Computed values

Formula  Symmetry  Case  Theory  Remark  Result
monoclinic HfO2  P21/c  Al on Hf's site next to Sn on Hf's site  r2SCAN  -  transition level above valence band (0/-1) 0.16 eV; transition level above valence band (-1/-3) 3.74 eV
LiTa3O8  C2/c  Ta vacancy, site 8f at 0.24 0.09 0.75  r2SCAN with HSE06 band edges  -  transition level above valence band (+3/+2) 0.86 eV; transition level below conduction band (+3/+2) 4.08 eV; transition level above valence band (0/-1) 2.04 eV; transition level below conduction band (0/-1) 2.91 eV; transition level above valence band (-1/-2) 2.25 eV; transition level below conduction band (-1/-2) 2.69 eV
beta-gallia  -  F_O-Sn_Ga  r2SCAN  -  transition level above valence band (+2/0) 2.91 eV
Sm2O2(CN2)  P-3m1  N vacancy  DD-RSH-CAM  further charges may be stable; 4f levels left out  transition level above valence band (+1/0) 4.98 eV; transition level below conduction band (+1/0) 1.12 eV; transition level above valence band (0/-1) 5.46 eV; transition level below conduction band (0/-1) 0.64 eV; transition level above valence band (-1/-2) 5.56 eV; transition level below conduction band (-1/-2) 0.54 eV
RbZn2(HPO4)(PO4)  P-1  interstitial Zn  HSE06  further charges may be stable  transition level above valence band (+2/0) 2.99 eV; transition level below conduction band (+2/0) 2.97 eV
Au2F8Zn  P2_1/c  V_Zn  r2SCAN with HSE06 band edges  further charges may be stable  transition level above valence band (-1/-2) 2.50 eV; transition level below conduction band (-1/-2) 1.42 eV
CdHg2SeTe2  Cmc2_1  V_Se  HSE06  further charges may be stable  transition level above valence band (+2/+1) 0.47 eV; transition level below conduction band (+2/+1) 0.01 eV; transition level above valence band (+1/0) 0.48 eV; transition level below conduction band (+1/0) 0.00 eV
Ca2Al2Hf2O9  Pbcn  Er on Ca's site  r2SCAN with HSE06 band edges  4f levels left out  transition level above valence band (+1/0) 6.00 eV; transition level below conduction band (+1/0) 0.84 eV; transition level above valence band (0/-1) 6.06 eV; transition level below conduction band (0/-1) 0.79 eV
alpha-quartz SiO2  P3221  S on O's site next to interstitial H  HSE06  the host may rearrange around S_O–H_i(+2)  transition level above valence band (+2/+1) 0.15 eV; transition level below conduction band (+2/+1) 7.63 eV
γ-C2S  Pnma  V_O, Wyckoff position 8d at (0.16, 0.56, 0.3)  DD-RSH-CAM  further charges may be stable  transition level above valence band (+2/0) 5.02 eV; transition level below conduction band (+2/0) 3.16 eV
BaAl2Te4  P4/nbm  Ba vacancy  HSE06  -  transition level above valence band (0/-2) 0.54 eV; transition level below conduction band (0/-2) 1.71 eV
NaO8Ta3  Ibam  Gd_Na  HSE06  further charges may be stable; 4f levels left out  transition level above valence band (+2/+1) 4.19 eV; transition level below conduction band (+2/+1) 0.04 eV; transition level above valence band (+1/0) 4.22 eV; transition level below conduction band (+1/0) 0.01 eV